DFT results

[r²SCAN] BiSc₆O₁₂ (R-3): DOS-weighted average phonon frequency ω_av = 337 cm⁻¹, Debye temperature from the first moment of the phonon density of states = 647 K, widest gap in the phonon density of states = 10 cm⁻¹, zero-point energy correction = 62.7 meV per atom, specific heat at constant volume at 298 K = 0.557 J g⁻¹ K⁻¹
[r²SCAN+U] Mg2TaVO6 (R3): centroid of the Mg-projected phonon DOS = 323 cm⁻¹, centroid of the Ta-projected phonon DOS = 174 cm⁻¹, centroid of the V-projected phonon DOS = 290 cm⁻¹, centroid of the O-projected phonon DOS = 444 cm⁻¹
[r²SCAN] Cd₃ZnO₄ (P-43m): DOS-weighted average phonon frequency ω_av = 269 cm⁻¹, Debye temperature from the first moment of the phonon density of states = 517 K, widest gap in the phonon density of states = 137 cm⁻¹, zero-point energy correction = 50.1 meV per atom, specific heat at constant volume at 298 K = 0.359 J g⁻¹ K⁻¹
[r²SCAN] Na₂ZnPt₂O₆ (C2/m): centroid of the Na-projected phonon DOS = 195 cm⁻¹, centroid of the Zn-projected phonon DOS = 180 cm⁻¹, centroid of the Pt-projected phonon DOS = 200 cm⁻¹, centroid of the O-projected phonon DOS = 473 cm⁻¹
[r²SCAN] Cd2Si2As3P (C2): centroid of the Cd-projected phonon DOS = 100 cm⁻¹, centroid of the Si-projected phonon DOS = 336 cm⁻¹, centroid of the As-projected phonon DOS = 177 cm⁻¹, centroid of the P-projected phonon DOS = 295 cm⁻¹
[r²SCAN+U] NiGeF6 (P-31c): centroid of the Ni-projected phonon DOS = 223 cm⁻¹, centroid of the Ge-projected phonon DOS = 315 cm⁻¹, centroid of the F-projected phonon DOS = 352 cm⁻¹
[r²SCAN+rVV10] Mg2Ga2Te2S3 (P-3m1): centroid of the Mg-projected phonon DOS = 203 cm⁻¹, centroid of the Ga-projected phonon DOS = 179 cm⁻¹, centroid of the Te-projected phonon DOS = 115 cm⁻¹, centroid of the S-projected phonon DOS = 222 cm⁻¹
[r²SCAN] NiGe₃P₄ (I-42m): DOS-weighted average phonon frequency ω_av = 257 cm⁻¹, Debye temperature from the first moment of the phonon density of states = 493 K, widest gap in the phonon density of states = 69 cm⁻¹, zero-point energy correction = 47.8 meV per atom, specific heat at constant volume at 298 K = 0.431 J g⁻¹ K⁻¹